First-principles data

Compound & Symmetry & Functional & Remark & Energy of mixing from Ag4Al3 and Pd4Al3 in the Immm structure [meV/atom] \\
\hline
Al$_{3}$Pd$_{2}$Ag$_{2}$ & No. 44 & PET-OMAD-S (machine-learned potential) & doubtful: the cell and its end members may not have kept one structure & -24.91 \\